| Formula | Space group | Theory | Remark | Result | measured |
|---|---|---|---|---|---|
| ZnMnGa$_{4}$S$_{8}$ | P$\bar{4}$ | HSE06 | - | calculated E$_{g}$ (direct) 3.43 eV | - |
| Ac$_{6}$OsO$_{12}$ | R$\bar{3}$ | HSE06 | - | calculated E$_{g}$ (direct) 1.54 eV | - |
| monoclinic lithium magnesium uranium sulfide Li3Mg2US6 | C2/m, No. 12 | HSE06 | - | calculated E$_{g}$ (direct) 2.82 eV | - |
| monoclinic calcium platinum hydride CaPtH3 | C2/c, No. 15 | HSE06 | - | calculated E$_{g}$ (direct) 2.15 eV; calculated band gap with SOC 2.03 eV; calculated spin-orbit-corrected direct band-gap energy 2.03 eV | - |
| K$_{2}$TlGaF$_{6}$ | R$\bar{3}$ | r²SCAN | - | calculated E$_{g}$ (direct) 5.40 eV; calculated band gap with SOC 4.89 eV | - |
| Li$_{2}$ZnPdF$_{8}$ | Cmmm | HSE06 | - | calculated E$_{g}$ (direct) 3.63 eV; calculated band gap with SOC 3.43 eV | - |
| Y2Mo2O7 | I41/a | GW (G₀W₀@HSE06) | - | calculated E$_{g}$ (direct) 1.69 eV; calculated band gap with SOC 1.25 eV; absolute energy difference between the majority- and minority-spin VBMs 2.98 eV; magnitude of the conduction-band-edge exchange splitting 0.76 eV; renormalisation factor Z at the valence-band maximum 0.75; Z$_{CBM}$ 0.75 | - |
| Ba$_{2}$NiF$_{6}$ | I4/mmm | HSE06 | - | calculated E$_{g}$ (direct) 6.26 eV | - |
| MgSe | Pmmn | HSE06 | - | calculated E$_{g}$ (direct) 3.62 eV; calculated band gap with SOC 3.55 eV | MgSe (zincblende, F-43m): band gap 4.0 eV |
| Li$_{4}$Fe$_{3}$TeO$_{12}$ | P2 | HSE06 | - | calculated E$_{g}$ (direct) 1.64 eV; calculated band gap with SOC 1.61 eV | - |
| Y$_{6}$NpO$_{12}$ | R$\bar{3}$ | HSE06 | - | calculated E$_{g}$ (direct) 3.92 eV | - |
| Tb$_{3}$ONSe$_{2}$ | C2/m | HSE06 | 4f levels left out | calculated E$_{g}$ (direct) 2.93 eV | - |